First-principles data

At the ωB97X-D3(BJ) level, the transition state of the gas-phase ligand metathesis of SiF4 with TiCl4 yielding SiClF3 and TiCl3F (singlet path) shows a r_Ti–F (forming bond) of 2.07 Å and a Mayer bond order (MBO) of the Ti–F bond being formed of 0.33.